First-principles data

1. rock salt hafnium mononitride (space group Fm-3m), uniaxial strain ∥ [111]: +2.4%, transverse dimensions constant: OFR2 electronic DOS in a window of about ±0.2 eV centered on the Fermi energy 0.308 states/eV per atom, mean Fermi velocity ⟨vF⟩ 10.58 10⁵ m/s, strain energy Es 8.519 meV atom⁻¹, uniaxial normal stress (compression negative) 10.31 GPa
2. Hf-V-W compound HfVW (space group P4/nmm): BLYP electronic DOS in a window of about ±0.2 eV centered on the Fermi energy 1.271 states/eV per atom